a shorted capacitor of polar (Pca21) Hf0.5Zr0.5O2 (001) between RuAl(110) electrodes, 8 cation planes thick, ordered alloy, CsCl-type RuAl strained to fit the film, abrupt single-domain model, polarization counted from cubic fluorite, with 1/2 O removed and 1/2 F added for each outermost cation at its top interface, polarized away from the top interface, at the interface that the polarization points toward by r²SCAN+rVV10 (remark: not checked against measurements; the film reconstructed here) => distance from the film's outermost cations to the electrode's first plane 2.43 Å, buckling of the electrode's first plane 0.49 Å, Bader charge of the nearer half of the electrode 0.47 e/nm², mean Bader charge of the film's outermost O -1.38 e, greatest height of the film's O beyond its outermost cations 0.92 Å